According to r2SCAN meta-GGA, a (10-10)-oriented slab of palladium (thickness ≈ 9 Å, Rh substituted for the outermost Pd) has a work function Φ of 5.30 eV. According to DFT (PBEsol), O substituting for H (site 3 of 3) in Li2BaSrH6 (P4/mmm) (16.7% O) has a lattice parameter along the a axis of 3.692 angstrom, a cell parameter along the c axis of 8.541 angstrom, an average of the 2 shortest interatomic distances from the doping site of 1.861 angstrom and an atomic volume change ΔΩ/Ω0 of 1.262 %. According to DFT (PBEsol), the (11-20) HgCaF2I2 surface (R-3m) (thickness t = 7.8 Å) has an E_surf of 0.04 J m-2. At the PET-OMAD-S (machine-learned potential) level, ordered Ga0.8Al0.2P (I-4) shows a formation enthalpy of -0.43 eV/atom.